DFT results

1. Ta (110) on BaMoO3 (110): r2SCAN+rVV10 work of separation (WoS) 2.75 J/m2, shortest nearest-neighbor distance across the interface 2.05 Å, contact potential difference Φ(Ta) − Φ(BaMoO3) 1.49 eV
2. RuAl (100) on hexagonal Si3N4 (10-10): r2SCAN+rVV10 (remark: this method failed a lab check: work of separation) work of separation (WoS) 3.71 J/m2
3. CaTi2O4 (001) on MgWO4 (010): r2SCAN+rVV10 (remark: this method failed a lab check: work of separation) work of separation (WoS) 1.62 J/m2
4. NbB (010) on β-W (100): r2SCAN+rVV10 work of separation (WoS) 5.00 J/m2, shortest nearest-neighbor distance across the interface 2.36 Å, contact potential difference Φ(NbB) − Φ(W) -0.18 eV
5. Ir (001)–Mg-ended KMgF3 (001) interface: r2SCAN+rVV10 (remark: this method failed a lab check: a work of adhesion's change between two substrates) interfacial cleavage energy 0.60 J/m2, work of adhesion Wad (at most 2γ_metal) 0.60 J/m2, contact angle (CA) 146 °
6. LaCu2 (10-11) on FeAs2 (010): r2SCAN+rVV10 (remark: this method failed a lab check: work of separation) work of separation (WoS) 2.34 J/m2
7. SiC2N4 (100) on InI (010): r2SCAN+rVV10 work of separation (WoS) 0.66 J/m2, shortest nearest-neighbor distance across the interface 2.16 Å, interface dipole Δ 2.22 eV
8. CdZnTe2 (100) [zincblende (110)] on InGaSb2 (112) [zincblende (110)], fit 3: r2SCAN+rVV10 interfacial separation energy per unit area 0.98 J/m2, distance between the closest film and substrate atoms 2.61 Å, interface dipole Δ 0.16 eV